We ran MS-PBEl on the O$_\text{N}$ defect (next to 2 Mg, 3 Nb and 1 Sc) in Nb$_{2}$ScMgN$_{4}$ (space group P2/m, no. 10) (1/16 substitution) (remark: doubtful: it includes the strain energy of another functional's geometry) and found that its energy of substitution is -2.8 eV.

When the (010) surface plane of InYSe$_{3}$ (space group P2$_{1}$/m, no. 11) (film thickness 4.1 Å) is calculated with GGA-PBEsol, the ionisation energy is 5.7 eV.

When the (11$\bar{2}$0) surface plane of Pd$_{4}$Sc$_{2}$LaMg (space group R$\bar{3}$m, no. 166) (film thickness 4.6 Å) is calculated with r²SCAN, the density of states N(E) averaged over approximately E$_{F}$ ± 0.2 eV is 0.716 states/eV per atom.

When the Cr$_\text{Ti}$ defect (7-fold site) in Ti$_{5}$Se$_{4}$ (space group I4/m, no. 87) (1/15 substitution) is calculated with r²SCAN, the energy of substitution is 1.9 eV.

When Ti substituting for Hf in Hf2Zn (space group I4/mmm) (1 in 18) is calculated with AM05 (remark: doubtful: it includes the strain energy of another functional's geometry), the energy of substitution is 0.1 eV.

We ran GGA-PBEsol on the Mn$_\text{Cu}$ defect in Al$_{5}$CuTa$_{2}$ (space group P4/mmm, no. 123) (1/4 substitution) and found that its energy of substitution is -0.1 eV.

We ran DFT-LDA on the Sn$_\text{Al}$ defect in Al$_{6}$Ge$_{5}$ (space group R$\bar{3}$c, no. 167) (1/24 substitution) (remark: doubtful: it includes the strain energy of another functional's geometry) and found that its energy of substitution is 0.9 eV.

When thorium disilicide (ThSi$_{2}$) (space group P6/mmm, no. 191) is calculated with r2SCAN+SOC, the density of states N(E) averaged over approximately E$_{F}$ ± 0.4 eV is 0.534 states/eV per atom.

We ran r²SCAN on the Cd$_\text{Hg}^{0}$ defect (next to 3 S and 1 Te) in Hg$_{2}$Cd$_{2}$S$_{3}$Te (space group Pm, no. 6) (32 atoms/cell) and found that its average nearest-neighbor outward relaxation at the defect site is -0.023 Å and its maximum atomic displacement in the host lattice is 0.053 Å.

When the (11-20) surface of LiBaInCl6 (space group P312) (13.1 Å film) is calculated with HSE, the ionisation energy is 8.1 eV.

We ran HSE on the As$_\text{Te}$ defect (next to 1 Cd, 3 Pb and 2 Sn) in SnCdPb$_{2}$Te$_{4}$ (space group P2/m, no. 10) (doped with 6.25% arsenic) and found that its calculated HOMO-LUMO energy gap ΔE$_{HL}$ is 0.000 eV.

When the (11$\bar{2}$0) surface plane of Pt$_{2}$YMgSi$_{2}$ (space group P$\bar{3}$m1, no. 164) (film thickness 4.2 Å) is calculated with GGA-PBEsol, the calculated band-gap energy is 0.0 eV.

We ran r²SCAN on the In$_\text{Sc}$ defect (next to 3 As and 2 S) in Sc$_{8}$As$_{4}$S$_{3}$ (space group C2/m, no. 12) (doped with 6.25% indium) and found that its density of states N(E) averaged over approximately E$_{F}$ ± 0.4 eV is 0.393 states/eV per atom.

When the Va$_\text{Ba}^{0}$ defect (next to 3 Au) in AgAu$_{5}$Ba$_{8}$ (space group I$\bar{4}$, no. 82) (pure-element reservoirs, 28-atom supercell) is calculated with GGA-PBEsol, the E$_{form}$ is 1.2 eV.

When the (001) surface plane of Ga$_{4}$CoCa (space group Pmma, no. 51) (film thickness 13.5 Å) is calculated with SG4 (remark: doubtful: it includes the strain energy of another functional's geometry), the γ$_{surf}$ is 1.1 J/m2.

We ran PBEsol+U on a neutral Ca-on-Pu antisite in CaPuO4 (space group R-3m) (24-atom cell) and found that its net spin magnetic moment per cell is 3.006 Bohr magnetons and its largest on-site spin moment is 1.379 Bohr magnetons.

When the Pb$_\text{Al}$ defect (site 2 of 3) in Al$_{5}$Co (space group P$\bar{3}$m1, no. 164) (1/20 substitution) is calculated with PBEsol+DMFT, the largest local d moment surviving at long times in the paramagnet is 0.333 Bohr magnetons and the max. instantaneous d moment is 1.364 Bohr magnetons.

When neutral copper at an interstitial site (Cu_{i}) in Y2MnSe4 (space group Fd-3m) (28-atom cell) is calculated with r²SCAN, the maximum atomic displacement in the host lattice is 0.204 Å.

We ran r²SCAN on Se substituting for Te (site 3 of 5) in Ge7S2Te5 (space group Cm) (1 in 15) and found that its unit-cell parameter a is 7.762 Å, its unit-cell parameter b is 4.067 Å, its cell length c is 23.41 Å, its mean dopant–neighbour distance over the 6 closest atoms is 2.997 Å and its relative change in mean atomic volume is -0.603 %.

We ran BEEF-vdW on Hf substituting for W in scheelite-type BaWO4 (space group I41/a) (1 in 4) (remark: doubtful: it includes the strain energy of another functional's geometry) and found that its energy of substitution is 2.3 eV.

We ran DFT-LDA on the (110) surface of AgCu6 (space group Immm) (8.4 Å film) and found that its density of states N(E) averaged over approximately E$_{F}$ ± 0.2 eV is 0.319 states/eV per atom.

When BiPd$_{5}$Mg$_{4}$ (space group P4/mmm, no. 123) is calculated with GGA-PBEsol, the bulk modulus K is 106 GPa.

When the (100) surface plane of VNb$_{5}$ (space group C2/m, no. 12) (film thickness 14.5 Å) is calculated with GGA-PBEsol, the γ$_{surf}$ is 2.5 J/m2.

When the (110) surface plane of rock-salt strontium sulphide (space group Fm$\bar{3}$m, no. 225) (film thickness 4.2 Å) is calculated with vdW-DF, the γ$_{surf}$ is 0.8 J/m2.

We ran r2SCAN+D3(BJ) on the Va$_\text{Y}^{0}$ defect in InSc$_{4}$Y$_{2}$N$_{7}$ (space group R$\bar{3}$m, no. 166) (pure-element reservoirs, 42-atom supercell) and found that its E$_{form}$ is 9.0 eV.

We ran mBJ on the Va$_\text{F}^{0}$ defect in AgF$_{2}$H (space group R$\bar{3}$m, no. 166) (32 atoms/cell) (remark: doubtful) and found that its calculated widest gap in the density of states around E$_{F}$ is 2.690 eV.

When the Va$_\text{In}^{0}$ defect (site 5 of 6) in In$_{2}$NP (space group Cm, no. 8) (36 atoms/cell) is calculated with GGA-PBEsol (remark: doubtful: the moment doesn't fit the electron count, so bands are partly filled on this k-mesh), the net spin magnetic moment per cell is 1.437 Bohr magnetons and the largest on-site spin moment is 0.349 Bohr magnetons.

We ran MS-B86bl on a neutral La-on-In antisite in CaLaRh4In2 (space group P-6m2) (32-atom cell, from the pure elements) (remark: doubtful: it includes the strain energy of another functional's geometry) and found that its E$_{form}$ is -0.6 eV.

When Zn substituting for Cu (site 2 of 2) in SrCu (space group P63/mmc) (1 in 16) is calculated with r²SCAN, the energy of substitution is -0.2 eV.

We ran GGA-PBEsol on the (110) surface plane of Al$_{4}$NiRh$_{2}$Ru (space group P4mm, no. 99) (film thickness 8.4 Å) and found that its calculated band-gap energy is 0.0 eV.

When Ag$_{2}$MgSiTeS$_{3}$ (space group Cm, no. 8) is calculated with PET-MAD-S 1.6+D3(BJ) (machine-learned potential), the bulk modulus K is 56 GPa.

When the Si$_\text{B}$ defect (site 4 of 5) in In$_{2}$B$_{5}$N$_{7}$ (space group Cm, no. 8) (1/15 substitution) is calculated with GGA-PBEsol (remark: doubtful), the energy of substitution is 0.3 eV.